Q: What does r2SCAN+rVV10 give for monoclinic As1 Cd1 Cl1 Se2 in C2/m, #12?
A: The nearest neighbours (As–Se) is 2.42 Å, the nearest neighbours (Cd–Cl) is 2.61 Å and the nearest neighbours (Cd–Se) is 2.72 Å.

Task: estimate the r²SCAN result for hexagonal Ca3 Pd1 Sn5 in P-62m, #189.
Answer: nearest neighbours (Pd–Sn) 2.90 Å, nearest neighbours (Sn–Sn) 3.04 Å and nearest neighbours (Ca–Pd) 3.06 Å

Task: estimate the r2SCAN+rVV10 result for rhombohedral Ac3 Na4 Np1 S8 in R-3m, #166.
Answer: nearest neighbours (Np–S) 2.86 Å, nearest neighbours (Ac–S) 2.96 Å and nearest neighbours (Na–S) 2.97 Å

Q: What does r²SCAN give for monoclinic C1 Pd2 Y6 in P2_1/c, #14?
A: The nearest neighbours (Y–C) is 2.44 Å and the nearest neighbours (Y–Pd) is 2.85 Å.